Simulation summary

Sr3Ba3S2Se4 (space group C2)
functional: SCAN+rVV10
remark: doubtful
effective mass of electrons: 0.41 m_0

CsAgS (space group P4/nmm)
functional: r²SCAN
D_calc: 5.366 g/cc
mean nearest-neighbor separation: 2.964 Å
unit cell dimension a: 4.536 Å
unit-cell edge length c: 8.208 Å
avg. NN distance at the Cs site (13 neighbors): 3.748 Å

Pt2Mo-type VNi2 (space group Immm), +2% uniaxial strain along [001]
functional: GGA-PBEsol
near-Fermi-level density of states (DOS, window half-width ≈ 0.2 eV): 0.849 states/eV per atom
⟨v_F⟩: 3.436 10⁵ m/s
ΔE vs. the undeformed cell: 3.688 meV per atom
σ (uniaxial, tension positive): 5.307 GPa

InSnPSe (space group P3m1), at the lattice parameters of SnInAsSe
functional: r2SCAN+D3(BJ)
mean nearest-neighbor separation: 2.616 Å
avg. NN distance at the P site (3 neighbors): 2.582 Å

LaPdZn2Al (space group Imm2)
functional: GGA-PBEsol
mean atomic volume: 19.2 Å³ per atom

Sr3Zn2P4 (space group C2/m)
functional: r²SCAN
D_calc: 4.170 g/cc
mean nearest-neighbor separation: 2.629 Å
unit cell dimension a: 15.79 Å
b lattice parameter: 4.197 Å
unit-cell edge length c: 6.751 Å
β (conventional cell): 112.9 °

PdPt5 (space group Cmmm), sheared by +3% between the [001] and [100] axes
functional: PET-MAD-S 1.6 (machine-learned potential)
lowest optical phonon frequency at Γ (imaginary shown as negative): 92.28 cm⁻¹

stannite HgCu2GeS4 (space group I-42m), sheared by +1.12% between the [001] and [110] axes
functional: GGA-PBEsol
ΔE vs. the undeformed cell: 0.295 meV per atom
shear stress τ: 0.433 GPa